According to DFT-r2SCAN, the ordered ZnSn0.5Si0.5P2(001) surface (I-4) (top layer a half-occupied layer of ZnSn, then 2 P, from the bulk band edges) has an ionization potential of 4.78 eV.

At the DFT-r2SCAN level, the (11-1) surface of YTaO4 (yttrium orthotantalate) (P21/c) (top layer O, then O and O, from the bulk band edges) shows an ionization potential of 7.04 eV.